1. clean Ru(0001) surface, band of the C-H stretch of CH2 bonded to C and three Ru (the lower in wavenumber of 2 such; one mode per cell) at the reacting site after the step ZnEt* → Zn* + Et* (earlier: ZnEt2 dissociates at its bond to Et), cell covering 1.0 square nanometres: rev-vdW-DF2 (remark: the product may have lower forms) mean length of the bonds involved in the stretch 1.164 angstrom
2. Mo(110)-(2×1) with 0.5 ML of O in threefold hollow sites, P atom (in C4H10O3P; bonded to 3 O and C) of reacted BuPO3H2 (split into C4H10O3P (on Mo) and H (on O)), adsorption density 0.55 nm⁻²: r2SCAN+rVV10 (remark: other products may be lower) length of the shortest phosphorus–oxygen bond 1.53 angstrom, longest P–O bond length 1.57 angstrom, r(P-C) 1.77 angstrom, vertical distance above the highest heavy atom of the adsorbate-free surface 1.7 angstrom
3. zinc-blende boron phosphide, Li substituting for B (Li_B): DD-RSH-CAM highest stable charge q 1 e, minimum stable charge q_min -2 e
4. Ti3SiC2 (titanium silicon carbide) in P63/mmc, K substituting for Si (K_Si): optB86b-vdW on r2SCAN geometries (remark: not checked against measurements) K impurity formation energy, referenced to bulk K and bulk Si 4.45 eV
5. a-InZnO (In:Zn = 1:1), Zn atom (bonded to 4 O; 3.05 Å from the defect) at an O vacancy holding one H (charge +1; as H on metal; the missing O was bonded to 2 In and 2 Zn; nearest metals Zn at 1.9 Å, In at 2.1 Å, In at 2.2 Å, Zn at 2.3 Å and Zn at 3.0 Å): LAK on r2SCAN geometries (remark: such values missed their lab check; a learned potential made the glass) electric quadrupole interaction constant C_Q(⁶⁷Zn) 28.4 MHz
6. α-quartz SiO2(0001) bearing 9.7 nm⁻² geminal silanols, OH-to-F exchanged at 9.7 nm⁻², one impact of a neutral 25 eV Ar atom, normal incidence, aim point 0.1 Å from the highest-lying Si, line–atom distances 0.91 Å (F, 1.3 Å above top) and 0.10 Å (Si, at top), 0 K slab: r2SCAN molecular dynamics (remark: not checked against measurements; one trajectory, not a mean) outgoing angle of the reflected argon atom with respect to the surface normal 7 °, change in flight direction of the Ar projectile on reflection 173 °
7. GaP (gallium phosphide), vacancy-S pair (Vac_Ga–S_P), charge 0, spin 1, about C3v symmetry, nucleus: Ga with 4 P at 2.36 Å, 4.59 Å from the atom with the most spin, mean of 6 alike: HSE06 (remark: the isotropic part lacks core polarization) A_iso(⁶⁹Ga) -4.42 MHz, anisotropic part (A∥ − a_iso)/2 of the ⁶⁹Ga hyperfine interaction -0.12 MHz
8. Pd2Si in P-62m, interstitial He, most stable site, He next to 9 Pd and 2 Si, host Si displaced off the lattice sites, He taken from He gas: r2SCAN+rVV10 on rescaled r2SCAN geometries (remark: not checked against measurements) energy of solution ΔE_sol (ZPE not included) 2.37 eV, solution energy E_sol with r²SCAN ZPE 2.45 eV
9. gaseous CuMe2, name: dimethylcopper: binary-encounter-Bethe (BEB) theory on G0W0 levels//ωB97X-D3(BJ) (remark: not checked against measurements) total electron impact ionisation cross-section at 10 eV 0.130 Å², total electron impact ionisation cross-section at 12 eV 0.528 Å², total electron impact ionisation cross-section at 15 eV 1.50 Å², total electron impact ionisation cross-section at 20 eV 3.47 Å², total electron impact ionisation cross-section at 30 eV 6.37 Å², total electron impact ionisation cross-section at 50 eV 9.00 Å²
10. a-GaZnO (Ga:Zn = 5:1), Ga atom (neighbours O at 1.85, 1.88, 1.90 and 1.94 Å; nearest metal Ga at 2.87 Å; 3.09 Å from the defect) at interstitial H (charge +1; as a hydroxyl; nearest metals Ga at 2.4 Å, Zn at 2.5 Å, Ga at 3.0 Å, Ga at 3.1 Å and Ga at 3.2 Å): r2SCAN ΔSCF (remark: not checked against measurements; a learned potential made the glass; without the cell's charged background, about 0.2 eV higher per unit of positive charge) core-electron binding energy shift ΔCEBE of Ga 2p from the Ga mean in the defect-free film 0.39 eV
11. rhombohedral barium titanate in R3m, interstitial Ni (Ni_i): HSE06 (remark: a lower state may be missing; less sure for a partly filled d or f shell; the host's gap is unsure; this method missed its lab check) E(3+/2+) - E_VBM 0.77 eV, E_CBM - E(3+/2+) 3.39 eV, E(2+/+) - E_VBM 2.82 eV, E_CBM - E(2+/+) 1.34 eV, E(+/0) - E_VBM 3.72 eV, E_CBM - E(+/0) 0.44 eV
12. crystalline ZnSe (F-43m) containing 6.25 Al_Zn impurities per hundred Zn sites (1.4×10²¹ cm⁻³), periodic charge-neutral doping, pristine r2SCAN lattice constants, SOC not included: TASK on r2SCAN geometries (remark: not checked against measurements; the sampled k-points may miss some valleys) E_F relative to the CB edge (undoped host, equal number of excess electrons, jellium countercharge) 1.226 eV